Simulation summary

formula & case & method & minimum bond length from adsorbed-species iodine to surface iridium [angstrom] \\
\hline
atomic I on Ir(111) pre-covered by 1,1,1,5,5,5-hexafluoropentane-2,4-dionate at 1.9 per nm² & 1.61 nm² cell, hfac: hexafluoroacetylacetonate & rev-vdW-DF2 & 2.70 \\